## CaAgIn$_{4}$ (Cmcm)
r2SCAN meta-GGA results
mean Bader charge on calcium atoms: 1.38 e
mean Bader charge on silver atoms: -0.72 e
mean Bader charge on indium atoms: -0.17 e

## Ti$_{3}$VIn$_{2}$C$_{2}$ (P3m1)
r2SCAN meta-GGA results
mean Bader charge on titanium atoms: 1.47 e
mean Bader charge on vanadium atoms: 1.20 e
mean Bader charge on indium atoms: -0.75 e
mean Bader charge on carbon atoms: -2.06 e